Calculated properties

amorphous In-Ga-Zn-O (In:Ga:Zn = 3:2:1), O atom (bonded to 3 In and 1 Zn; 3.64 Å from the defect) at an O vacancy with one H 2.8 Å away (charge -1; as H on metal; the missing O was bonded to 4 In; the metals nearest to the vacant site are In at 1.7 Å, In at 2.0 Å, In at 2.2 Å, In at 2.4 Å and Ga at 3.4 Å) / r2SCAN (remark: such values missed their lab check; a learned potential made the glass; it may ionize in a larger cell; metals trap two of the electrons, and in HSE06 such forms are almost never as stable as charge +1) / quadrupole coupling C_Q of ¹⁷O 3.26 MHz / field-gradient asymmetry η 0.49
amorphous oxide of In and Zn in the atomic ratio 1:1, O atom (bonded to 1 In and 3 Zn; 3.98 Å from the defect) at interstitial H (charge +1; as a hydroxyl; nearest metals Zn at 2.5 Å, Zn at 2.5 Å, In at 2.7 Å, In at 3.0 Å and In at 3.0 Å) / LAK on r2SCAN geometries (remark: such values missed their lab check; a learned potential made the glass) / quadrupole coupling C_Q of ¹⁷O -2.35 MHz
amorphous In-Ga-Zn-O (In:Ga:Zn = 1:2:1), O atom (bonded to 1 Ga and 3 Zn; 2.47 Å from the defect) at interstitial H (charge -1; as H on metal; nearest metals Zn at 1.7 Å, Ga at 1.9 Å, Zn at 2.4 Å, Ga at 2.5 Å and In at 3.4 Å) / LAK on r2SCAN geometries (remark: such values missed their lab check; a learned potential made the glass; usually not the lowest form at this charge; the sign means little, as η is near 1) / quadrupole coupling C_Q of ¹⁷O -1.67 MHz
amorphous In-Ga-Zn-O (In:Ga:Zn = 1:1:2), O atom (bonded to 1 In, 2 Ga and 1 Zn; 3.10 Å from the defect) at interstitial H (charge -1; as H on metal; nearest metals Zn at 1.6 Å, Ga at 1.7 Å, Ga at 3.5 Å, In at 3.5 Å and In at 3.6 Å) / r2SCAN (remark: such values missed their lab check; a learned potential made the glass; usually not the lowest form at this charge) / quadrupole coupling C_Q of ¹⁷O 3.78 MHz / field-gradient asymmetry η 0.40
non-crystalline InGaZnO4, O atom (bonded to 1 In, 1 Ga and 2 Zn; 2.91 Å from the defect) at an O vacancy with one H 2.7 Å away (charge -1; as H on metal; the missing O was bonded to 1 In and 3 Zn; the metals nearest to the vacant site are In at 1.4 Å, Zn at 2.2 Å, Zn at 2.4 Å, Zn at 3.0 Å and In at 3.2 Å) / r2SCAN (remark: such values missed their lab check; a learned potential made the glass; metals trap two of the electrons, and in HSE06 such forms are almost never as stable as charge +1; includes a lasting rearrangement of the glass) / quadrupole coupling C_Q of ¹⁷O 3.16 MHz / field-gradient asymmetry η 0.80
amorphous In-Ga-Zn oxide (In:Ga:Zn = 2:3:1), O atom (bonded to 1 In, 2 Ga and 1 Zn; 2.84 Å from the defect) at an O vacancy (charge 0; the missing O was bonded to 1 In and 2 Ga; nearest metals Ga at 1.6 Å, In at 1.7 Å, Ga at 2.8 Å, Ga at 3.2 Å and Ga at 3.6 Å) / LAK on r2SCAN geometries (remark: such values missed their lab check; a learned potential made the glass; includes a lasting rearrangement of the glass) / quadrupole coupling C_Q of ¹⁷O 2.03 MHz
amorphous Ga-Zn oxide (Ga:Zn = 5:1), O atom (bonded to 3 Ga; 3.04 Å from the defect) at an O vacancy with two H 2.7 and 4.2 Å away (charge +2; as one H on metal and a hydroxyl; the missing O was bonded to 3 Ga; the metals nearest to the vacant site are Ga at 2.0 Å, Ga at 2.1 Å, Ga at 2.4 Å, Ga at 2.8 Å and Ga at 3.4 Å) / LAK on r2SCAN geometries (remark: such values missed their lab check; a learned potential made the glass) / quadrupole coupling C_Q of ¹⁷O 5.88 MHz
amorphous oxide of Ga and Zn in the atomic ratio 1:5, O atom (bonded to 1 Ga and 3 Zn; 3.17 Å from the defect) at an O vacancy holding one H (charge +1; as H on metal; the missing O was bonded to 1 Ga and 3 Zn; nearest metals Ga at 1.7 Å, Zn at 2.0 Å, Zn at 2.3 Å, Zn at 2.4 Å and Zn at 3.4 Å) / LAK on r2SCAN geometries (remark: such values missed their lab check; a learned potential made the glass) / quadrupole coupling C_Q of ¹⁷O 2.89 MHz
amorphous In-Ga-Zn oxide (In:Ga:Zn = 2:1:2), O atom (bonded to 1 In and 2 Ga; 3.24 Å from the defect) at an O vacancy (charge +2; the missing O was bonded to 2 In, 1 Ga and 1 Zn; nearest metals Ga at 1.6 Å, Zn at 1.9 Å, In at 2.5 Å, In at 2.7 Å and In at 3.3 Å) / LAK on r2SCAN geometries (remark: such values missed their lab check; a learned potential made the glass; includes a lasting rearrangement of the glass) / quadrupole coupling C_Q of ¹⁷O 5.61 MHz
amorphous In-Ga-Zn-O (In:Ga:Zn = 3:1:1), O atom (bonded to 2 In and 1 Zn; to 3 In and 1 Zn without the defect; 1.55 Å from the defect) at interstitial H (charge -1; as a hydroxyl; nearest metals Zn at 2.5 Å, In at 2.6 Å, In at 2.6 Å, Ga at 2.6 Å and In at 2.9 Å) / LAK on r2SCAN geometries (remark: such values missed their lab check; a learned potential made the glass; metals trap two of the electrons, and in HSE06 such forms are almost never as stable as charge +1; includes a lasting rearrangement of the glass) / quadrupole coupling C_Q of ¹⁷O 3.33 MHz
amorphous In-Ga-Zn oxide (In:Ga:Zn = 4:1:1), O atom (bonded to 2 In, 1 Ga and 1 Zn; 2.55 Å from the defect) at an O vacancy holding one H (charge -1; as H on metal; the missing O was bonded to 1 In and 2 Ga; nearest metals Ga at 1.6 Å, In at 1.7 Å, Ga at 2.1 Å, In at 3.5 Å and In at 3.6 Å) / LAK on r2SCAN geometries (remark: such values missed their lab check; a learned potential made the glass; it may ionize in a larger cell; metals trap two of the electrons, and in HSE06 such forms are almost never as stable as charge +1) / quadrupole coupling C_Q of ¹⁷O 1.73 MHz
amorphous oxide of In and Zn in the atomic ratio 5:1, O atom (bonded to 4 In; 3.04 Å from the defect) at an O vacancy (charge 0; the missing O was bonded to 3 In; nearest metals In at 1.6 Å, In at 1.9 Å, In at 2.1 Å, In at 3.6 Å and In at 3.6 Å) / LAK on r2SCAN geometries (remark: such values missed their lab check; a learned potential made the glass; the sign means little, as η is near 1) / quadrupole coupling C_Q of ¹⁷O -2.11 MHz